First-principles data

Within GGA-PBEsol, the (001) facet of rutile vanadium(IV) oxide (4.2 Å slab) is found to have a specific surface energy of 1.65 J/m^2. W3Ti2SiC6 in P-62m was studied in MACE-MPA-0 (machine-learned potential) (remark: doubtful: the cell and its end members may not have kept one structure), where its formation energy referenced to the P3m1 phases of WSiC2 and WTiC2 equals 66.57 meV per atom. Within GGA-PBEsol, a neutral Nb vacancy in 2H-LiNbS2 in P63/mmc (32-atom cell) is found to have a mean outward NN displacement Δr around the defect of 0.008 angstrom and a maximum host-atom displacement of 0.106 angstrom. The (110) surface of BSb in F-43m (7.4 Å film) was studied in r²SCAN, where its CBM depth below vacuum equals 4.54 eV. The (100) facet of CoNi2Si6 in Immm, orthorhombic (3.8 Å slab) was studied in GGA-PBE, where its specific surface energy equals 1.37 J/m^2. Within GGA-PBEsol, the (110) surface of LuNiP in F-43m (8.2 Å film) is found to have a mean distance to the closest neighbouring atom of 2.379 angstrom, a film thickness measured between the outermost atomic centers of 6.681 angstrom and a closest atom–atom distance of 2.297 angstrom. The (010) facet of Ga4P2AsSb in Cm, monoclinic (6.0 Å slab) was studied in HSE06@PBE, where its calculated direct gap Eg,dir equals 1.018 eV. Within r²SCAN, neutral Ga on the In site in InGaSc2N4 in P3m1, trigonal (32 atoms per supercell, pure elements as reference) is found to have a ΔEf of -0.95 eV.